Computed values

According to evGW@r2SCAN, Ti₂Pt₂GeSi (R3m, No. 160) (under uniaxial strain of -2.25% in the [0001] direction) has a calculated energy band gap of 1.36 eV. According to r2SCANh, BaSrPF (P4/nmm, No. 129) has a calculated energy band gap of 2.21 eV. According to HISS, ScInO (R-3m, No. 166) has a calculated energy band gap of 0.00 eV. According to LDA, Cd₂Zn₂S₃Se (R3m, No. 160) has a calculated energy band gap of 1.25 eV. At the CAM-B3LYP level, In₃PAsSb (C222, No. 21) shows a calculated energy band gap of 2.40 eV. According to AM05, In4GaP3As2 (R3m) (-1.5% uniaxial strain along [11-20]) has a calculated energy band gap of 0.00 eV. At the MN15 level, CaMg₂NSb (P4/mmm, No. 123) shows a calculated energy band gap of 2.28 eV. According to HISS, Pb₂Zn₂S₃Te (Pm, No. 6) (at the lattice parameters of Pb₂Cd₂S₃Te) has a calculated energy band gap of 2.17 eV. At the optB88-vdW level, MgCd₃Pd₆Si₂ (R3m, No. 160) shows a calculated energy band gap of 0.00 eV. According to SCAN0, Pb2Ti3O8 (C2/m) has a calculated energy band gap of 3.93 eV. According to DD-r2SCANH, SrCO₃ (C2/m, No. 12) has a calculated energy band gap of 8.25 eV. At the B3PW91 level, Ca₂NH (P-3m1, No. 164) shows a calculated energy band gap of 3.05 eV.